lanthanum monoxide (LaO) (F-43m); MACE-MPA-0 (machine-learned potential); mean atomic volume 21.7 Å³/atom
ordered Hg$_{0.5}$Zn$_{0.5}$S (11-20) (P3m1), 6.0 Å thin film; DFT-PBE; average nearest-neighbour interatomic distance 2.352 angstrom; slab thickness between the outermost nuclei 4.491 angstrom; shortest interatomic contact 2.272 angstrom
Heusler LiAg2Sn (Fm-3m), (110) surface, 6.9 Å film; DFT-PBEsol; electronic density of states near the Fermi level (within about 0.2 eV) 0.392 states/eV per atom
ordered GaTe$_{0.5}$Se$_{0.5}$ (P-6m2), neutral selenium vacancy ($\mathrm{V_{Se}}$), supercell size: 32 atoms; PBE+D3(BJ); average outward displacement of the defect's nearest neighbors -0.119 angstrom; displacement d$_{max}$ of the most displaced host atom 0.449 angstrom
ordered MnSi$_{0.5}$Ge$_{0.5}$ (100) (P2$_{1}$), 9.1 Å thin film; DFT-PBEsol; E$_{vac}$ − E$_{F}$ 4.36 eV
elemental silver (Ag) (R-3m), (11-20) facet, 7.2 Å thin film; r2SCAN+rVV10 (remark: doubtful: it includes the strain energy of another functional's geometry); specific surface energy 1.28 J m⁻²; vs measured: Ag (Fm-3m): mean surface energy 1.1 J/m² (at the melting point)
zinc-blende silicon carbide (110), H-terminated 10.8 Å slab; PBE+D3(BJ); electron affinity χ 3.10 eV
Mg$_{3}$ZnS$_{3}$O (Amm2), neutral magnesium vacancy ($\mathrm{V_{Mg}}$) (next to 2 O), supercell size: 32 atoms; DFT-r2SCAN; displacement d$_{max}$ of the most displaced host atom 0.497 angstrom
TiNbAlC (P-6m2), biaxially strained by +0.5% in the (0001) plane; DFT-PBEsol; lattice parameter along the a axis 3.065 angstrom; unit-cell parameter c 13.76 angstrom
GaAl5Sb6 (Pmm2); HSE06@PBE; calculated bandgap 1.52 eV
CsTaTe3 (P63/mmc), Tl substituting for Cs, 1 in 6; DFT-PBEsol (remark: doubtful: the cells may differ in a second way, such as a distortion that only some of them made, so their differences needn't come from the stated change); electronic density of states near the Fermi level (within about 0.4 eV) 0.405 states/eV per atom
Pb4SnS5 (I4/mmm), (100) surface, 4.2 Å film; DFT-PBE; electron affinity χ 3.12 eV
W$_{2}$Mo$_{2}$S$_{7}$Se (Pm), neutral sulfur-on-molybdenum antisite ($\mathrm{S_{Mo}}$) (next to 6 S), 24-atom supercell, elemental reference states; MACE-MPA-0+D3(BJ) (machine-learned potential); ΔE$_{f}$ 4.97 eV
WMoGe$_{2}$Si$_{2}$ (100) (C2/m), 8.1 Å thin film; DFT-PBE; specific surface energy 1.80 J m⁻²
zircon-type lutetium orthovanadate (110) (I4$_{1}$/amd), 9.9 Å thin film; PET-OMat-S (machine-learned potential); specific surface energy 0.76 J m⁻²
LiSbTe2 (P-421m), (100) surface, 11.0 Å film; DFT-r2SCAN (remark: doubtful: the cell's symmetry or starting geometry may have kept it from a lower structure); electron affinity χ 4.70 eV